DFT results

At the HSE06@PBE level, Ge8SSe5Te2 (space group Pm, No. 6) shows a computed bandgap energy of 0.82 eV.
According to HSE06@PBE, ordered AlP0.8As0.2 (space group I-4, No. 82) has a computed bandgap energy of 2.24 eV.